DFT results

Calculations on the reaction W(CO)6 → W(CO)5* + CO on amorphous SiO2 surface bearing 4.1 OH groups per nm² (1.45 nm² surface unit cell) with r2SCAN+rVV10 (remark: this method missed its lab check on barriers; one patch of a glass that a learned potential made; the slab has a lower form) yield an activation energy from the adsorbed state of 1.35 eV and a ΔE‡ relative to the separated reactants of 0.58 eV.